Calculations on Mn3FeCoGe3 in No. 182 with rMS-RPBEl (remark: doubtful: it includes the strain energy of another functional's geometry) yield a ΔHf of -0.2 eV per atom.
With HSE06, we obtain for Si on the Ge site (SiGe) in GeSb2Te4 in No. 160 (site fraction 1/4) a computed maximum bandgap in the neighbourhood of the Fermi energy of 0.379 eV and a computed energy of the lowest unoccupied state relative to the highest occupied state of 0.379 eV.
Calculations on TaV2Ru in No. 216 with r2SCAN yield a mean atomic volume of 14 Å³/atom.
With PET-OMat-S (machine-learned potential), we obtain for Mg3ZnLa4Sn4 in No. 12 a ΔHf of -0.6 eV per atom.
With HISS, we obtain for VAu7Cu8 in C2/m (far pair) a DOS within ~0.4 eV of EF of 0.239 states/eV per atom, a spin polarisation near the Fermi level of -4.02 %, a total spin magnetic moment of the cell of 5.381 Bohr magnetons and a maximum atom-resolved spin moment of 2.493 Bohr magnetons.
With HSE06, we obtain for the (11-20) surface of Ce2O2S in P-3m1 (5.9 Å film) (remark: doubtful) an E_vac − E_CBM of 2.0 eV.
Calculations on Ni3Cu in No. 12 with PBEsol yield a DOS within ~0.4 eV of EF of 1.346 states/eV per atom, a spin polarisation near the Fermi level of -53.10 % and a maximum atom-resolved spin moment of 0.539 Bohr magnetons.
With PBEsol, we obtain for gamma-MoC in P-6m2 a B0 of 374 GPa.
With r2SCAN-L, we obtain for Ag on the Co site (AgCo) in C15 NbCo2 in No. 227 (site fraction 1/16) a DOS within ~0.4 eV of EF of 1.508 states/eV per atom.
With PBEsol, we obtain for Sc on the Y site (ScY) (next to 3 As and 3 Te) in Y3AsTe2 in No. 164 (site fraction 1/12) a DOS within ~0.4 eV of EF of 0.490 states/eV per atom.
Calculations on Co on the Pb site (CoPb) in pyrite-type PbO2 (site fraction 1/8) with HSE03 yield a computed maximum bandgap in the neighbourhood of the Fermi energy of 0.279 eV and a computed energy of the lowest unoccupied state relative to the highest occupied state of 0.279 eV. In experiments on undoped PbO2 (β, P42/mnm), the optical gap is 1.7 eV.
With r2SCAN, we obtain for Co on the Si site (CoSi) (site 3 of 7) in Sn5Si7 in No. 25 (site fraction 1/14) a lattice parameter a of 4.075 Å, a b of 4.194 Å, a lattice parameter c of 17.77 Å, an average distance from the dopant site to its 4 nearest neighbors of 2.366 Å and an atomic volume change ΔΩ/Ω0 of -1.812 %.